w-GaN with Ca at 12.5% of the metal sites and charge-balancing vacancies at 4.17% of the N sites, stress-free, one quasi-random Ga42Ca6N46 cell, lowest unconstrained path found for polarization reversal in 48 formula units; r²SCAN (remark: not checked against measurements); barrier height for polarization switching 69.4 meV per formula unit
wurtzite GaN doped with 33.3% Y on the cation sites, (0001) film at 0% biaxial strain, one quasi-random Ga32Y16N48 cell, lowest unconstrained path found for polarization reversal in 48 formula units; LDA (remark: not checked against measurements); barrier height for polarization switching 52.2 meV per formula unit
pristine tantalum (110) substrate, C atom (in C2H5S; bonded to 2 H, C and S) of reacted EtSH (split into C2H5S (on Ta) and H (on Ta)), coverage 0.81 per nm²; r2SCAN ΔSCF on r2SCAN+rVV10 geometries (remark: its lab check passed, but had no case like this; other products may be lower); C 1s core-level binding energy relative to E$_{F}$ (calibrated against one experimental peak) 285.00 eV
aqueous cleavage of the Si-O bond of Si(OH)-O at a bridgehead of the cage Si(OSiH2O)3SiH (a cluster model of SiO2) by OH⁻, 3 further explicit waters, etchant at 1 mol/L, associative path; PBE0-D3(BJ)/SMD//B3LYP-D4 (remark: this method missed its lab check); ΔG$_{RC}$ relative to isolated reactants (T = 25 °C) -15.7 kJ mol⁻¹; relative Gibbs free energy of TS1 (Si-O bond forming and 2 H transfers, 25 °C, separated reactants set to zero) 49.1 kJ mol⁻¹; relative Gibbs energy of the intermediate adduct (25 °C, separated reactants taken as zero) 9.9 kJ mol⁻¹; ΔG‡(TS2) with respect to the separated reactants for Si–O bond scission at 25 °C 27.2 kJ mol⁻¹; relative Gibbs energy of the post-reaction complex (25 °C, separated reactants as zero) -27.4 kJ mol⁻¹
hydrogenated a-SiCN containing 39 atom % H (Si$_{36}$N$_{22}$C$_{28}$H$_{54}$ supercell), reaction Si-H + HBr → Si-Br + H2 of one molecule with one Si-H bond, at one 1.47 Å bond picked as typical, with the attacked Si bonded to 1 H and 3 N, and the leaving H to 1 Si, at the transition state; r2SCAN+rVV10 (remark: the glass is a bond-switching model); imag. freq. (rest of host fixed) 435 cm^-1; interatomic distance from the attacked Si center to the leaving-group H 1.82 Å; internuclear distance r between the attacked silicon and the bromine of the attacking molecule 2.84 Å; distance between the Br of the molecule and the transferred H 2.08 Å; H(leaving)–H(transferred) distance 0.83 Å
amorphous In-Ga-Zn oxide (In:Ga:Zn = 2:1:2), O atom (of a hydroxyl; neighbours Zn at 1.97 Å (which has 5 O), In at 2.25 Å (6 O); H at 0.983 Å; 0.98 Å from the defect) at interstitial H (charge +1; as a hydroxyl; nearest metals Ga at 2.3 Å, Zn at 2.5 Å, In at 2.5 Å, Ga at 2.6 Å and Zn at 2.9 Å); HSE06 ΔSCF on r2SCAN geometries (remark: a learned potential made the glass; without the cell's charged background, about 0.2 eV higher per unit of positive charge); core-electron binding energy shift ΔCEBE of O 1s from the O mean in the defect-free film 1.24 eV
conversion of adsorbed H$_{2}$O and adsorbed fluorine into adsorbed HF and adsorbed OH on W(110); harmonic transition-state theory on r2SCAN+rVV10//rev-vdW-DF2 (remark: the same calculation in rev-vdW-DF2 missed its lab check on barriers; a lower minimum lies just before the saddle); log10 k$_{fwd}$ (s⁻¹ per site, unit coverages) at 200 °C 8.3; log10 k$_{fwd}$ (s⁻¹ per site, unit coverages) at 300 °C 9.0; log10 k$_{fwd}$ (s⁻¹ per site, unit coverages) at 400 °C 9.6
SiBCN glass (H atomic fraction 8%, model stoichiometry Si$_{28}$B$_{24}$N$_{54}$C$_{8}$H$_{10}$), one CO2 molecule; PBE0-D3(BJ) on r2SCAN+rVV10 geometries (remark: not checked against measurements; the glass is a bond-switching model; for the intact gas, which may also react with the glass); median over 5 cells of the minimum solution energy (relative to the free gas, negative if bound) -0.51 eV
Mg and Hf co-doped wurtzite GaN (4.17% and 4.17% of cation sites, respectively), stress-free, one quasi-random Ga44Mg2Hf2N48 cell; r2SCAN+rVV10 (remark: not checked against measurements); lattice parameter a 3.200 Å; cell parameter c 5.188 Å
NiAl(110) with 1.1 Br per nm² on its terrace, etch step *Al + *Br → AlBr(g) (the Al is an adatom, and takes Br from the terrace), 0.92 nm² cell; rev-vdW-DF2//r2SCAN+rVV10 (remark: not checked against measurements); E$_{rxn}$ to the isolated products 1.41 eV; energy of reaction to the adsorbed products, desorption energy not included -0.92 eV; energy to desorb the gaseous product 2.33 eV
reaction Ti(N(CH3)2)* → Ti* + N(CH3)2* on Si/Ti-terminated C54-TiSi2(131) (axes a < b < c); r2SCAN+rVV10//rev-vdW-DF2 (remark: the same calculation in rev-vdW-DF2 missed its lab check); activation barrier relative to the adsorbed reactant 1.28 eV
beta-Si$_{3}$N$_{4}$, phosphorus–oxygen defect pair (P$_\text{Si}$–O$_\text{N}$), charge +1, spin 1/2, on the N site with 3 Si at a mean 1.73 Å, about Cs symmetry, nucleus: N with 1 P at 1.66 Å and 2 Si at 1.78 to 1.79 Å, 1.66 Å from the atom with the most spin, mean of 2 alike; HSE06 (remark: this charge is never the stable one); smallest-magnitude principal value of the ¹⁴N hyperfine tensor 11.5 MHz; ¹⁴N principal hyperfine coupling constant (middle by magnitude) 11.6 MHz; principal ¹⁴N hyperfine coupling constant of largest magnitude 28.2 MHz; core-polarization contribution to the ¹⁴N isotropic hyperfine coupling constant -5.05 MHz